Calculated properties

Compound	Space group	Functional	Calculated direct gap E_g^dir [eV]	Mass per unit volume [g cm⁻³]	Formation energy ΔE_cp relative to the most competing phases [meV atom⁻¹]
NaSrSb	Pnma	DFT-HSE06	1.75	4.02	7
CdInCl3	Pnma	HSE06+D3	3.58	3.91	-24